WN (P63mc), (10-10) surface, 7.5 Å film | PBEsol | surface energy 1.62 J/m²